Computed values

When near-interfacial V_O in an amorphous ZrO2/Al2O3 bilayer, both layers amorphous (0.6 Å into the a-ZrO2 from interface 1) is calculated with TASK (remark: one site in one model; the glass itself may hold the carrier; a lower structure may be missing; the same calculation in HSE06 missed its lab check), the ε(+2/+1) − E_VBM, a-ZrO2 is 3.70 eV.